With rev-vdW-DF2, we obtain for Zr6Zn4InSn [I4/mmm] (remark: doubtful: it includes the strain energy of another functional's geometry) an energy of mixing from Zr3Zn2In and Zr3Zn2Sn in the P4/mmm structure of -9.049 meV/atom.